Calculated properties

rev-vdW-DF2 predicts that Ge in place of one Si atom 0.4 Å below the Si-terminated NbSi2(10-12) surface (remark: this method missed its lab check on pure metals) has a reaction energy ΔE for host + Ge(s) → Ge-substituted host + Si(s) of -0.20 eV and an energy of segregation from the corresponding site 4.1 Å deep to this site (negative if favorable) of -0.58 eV.